Task: estimate the HSE06 result for Mg2Zn2CdS5 (Cm) (remark: doubtful: it includes the strain energy of another functional's geometry).
Answer: energy of mixing from Mg2Zn3S5 and Mg2Cd3S5 in the Imm2 structure 3.977 meV/atom